- monoclinic Sc2TaNbC4 (space group No. 10): DFT-r2SCAN Nb quadrupolar coupling magnitude 24.9 MHz, highest NQR transition frequency for Nb 4.15 MHz
- rhombohedral Na4In3AlS8 (space group No. 166): DFT-r2SCAN Al quadrupolar coupling magnitude 0.646 MHz, highest NQR transition frequency for Al 0.194 MHz